{"compound": "tetragonal ZrPt6Sn", "space_group": "P4/mmm, no. 123", "method": "r2SCAN+rVV10", "compression modulus [GPa]": 237}
{"compound": "Tb2Mo2C3", "space_group": "C2/m", "method": "r2SCAN meta-GGA", "compression modulus [GPa]": 165}
{"compound": "hexagonal Y2MnOs3", "space_group": "P63/mmc, no. 194", "method": "r2SCAN meta-GGA", "compression modulus [GPa]": 172}
{"compound": "monoclinic Mn5O8", "space_group": "C2/m, no. 12", "method": "r2SCAN+U", "compression modulus [GPa]": 157}
{"compound": "orthorhombic VOBr (vanadium(III) oxybromide)", "space_group": "Pmmn, no. 59", "method": "r2SCAN+rVV10", "compression modulus [GPa]": 44}
{"compound": "V-phase Nb4Ni4Si7", "method": "r2SCAN meta-GGA", "compression modulus [GPa]": 211}
{"compound": "trigonal Mg3Au2Sn", "space_group": "P-3m1, no. 164", "method": "r2SCAN meta-GGA", "compression modulus [GPa]": 72}
{"compound": "orthorhombic Pm3Si5", "space_group": "Fdd2, no. 43", "method": "r2SCAN meta-GGA", "compression modulus [GPa]": 85}
{"compound": "tetragonal SrMg2In2", "space_group": "I4/mmm, no. 139", "method": "r2SCAN+rVV10", "compression modulus [GPa]": 40}
{"compound": "Rb2Zn3F8", "space_group": "R-3m", "method": "r2SCAN+rVV10", "compression modulus [GPa]": 49}
{"compound": "Mg5GaSn", "space_group": "P4/mmm", "method": "r2SCAN meta-GGA", "compression modulus [GPa]": 47}
{"compound": "ScPd4Cd3", "space_group": "I4/mmm", "method": "r2SCAN meta-GGA", "compression modulus [GPa]": 127}
{"compound": "orthorhombic Ba2TiS4", "space_group": "Pnma, no. 62", "method": "r2SCAN+rVV10", "compression modulus [GPa]": 39}
{"compound": "triclinic Mg2Zr5O12", "space_group": "P1, no. 1", "method": "r2SCAN meta-GGA", "compression modulus [GPa]": 189}
{"compound": "hexagonal HfMn6GaGe5", "space_group": "P-6m2, no. 187", "method": "r2SCAN meta-GGA", "compression modulus [GPa]": 144}
{"compound": "monoclinic Cu2ZnGeTe2S2", "space_group": "C2, no. 5", "method": "r2SCAN meta-GGA", "compression modulus [GPa]": 66}
{"compound": "monoclinic CrTe5", "space_group": "P2/m, no. 10", "method": "r2SCAN+rVV10", "compression modulus [GPa]": 41}
{"compound": "triclinic MgCdZnMnTi4O12", "space_group": "P1, no. 1", "method": "r2SCAN+U", "compression modulus [GPa]": 176}
{"compound": "orthorhombic BaAl2Te2Se2", "space_group": "Cccm, no. 66", "method": "r2SCAN+rVV10", "compression modulus [GPa]": 29}
{"compound": "monoclinic Li24Nb7TcO32", "space_group": "Cm, no. 8", "method": "r2SCAN meta-GGA", "compression modulus [GPa]": 104}
{"compound": "hexagonal Zr5Ga3C", "space_group": "P63/mcm, no. 193", "method": "r2SCAN meta-GGA", "compression modulus [GPa]": 119}
{"compound": "tetragonal Sr2MgPt7P3", "space_group": "I-4m2, no. 119", "method": "r2SCAN meta-GGA", "compression modulus [GPa]": 149}
{"compound": "orthorhombic Nb3V", "space_group": "Cmcm, no. 63", "method": "r2SCAN meta-GGA", "compression modulus [GPa]": 151}
{"compound": "ScZrNi2Sn2", "space_group": "R3m", "method": "r2SCAN+rVV10", "compression modulus [GPa]": 120}
{"compound": "LaVO3", "space_group": "Pnma", "method": "r2SCAN+U+rVV10", "compression modulus [GPa]": 182}
{"compound": "tetragonal LaCoSbO", "space_group": "P4/nmm, no. 129", "method": "r2SCAN meta-GGA", "compression modulus [GPa]": 78}
{"compound": "Li4Sr3Si2N6", "space_group": "C2/m", "method": "r2SCAN+rVV10", "compression modulus [GPa]": 101}
{"compound": "orthorhombic Sc2CuSe", "space_group": "Cmcm, no. 63", "method": "r2SCAN meta-GGA", "compression modulus [GPa]": 90}
{"compound": "tetragonal Nb8CrRh23", "space_group": "P4/mmm, no. 123", "method": "r2SCAN meta-GGA", "compression modulus [GPa]": 266}
{"compound": "orthorhombic BiAlO3", "space_group": "Pcca, no. 54", "method": "r2SCAN meta-GGA", "compression modulus [GPa]": 99}
{"compound": "trigonal Ca9Sn3O2", "space_group": "P-3m1, no. 164", "method": "r2SCAN meta-GGA", "compression modulus [GPa]": 49}
{"compound": "trigonal Gd2ZrN3", "space_group": "P-3m1, no. 164", "method": "r2SCAN meta-GGA", "compression modulus [GPa]": 192}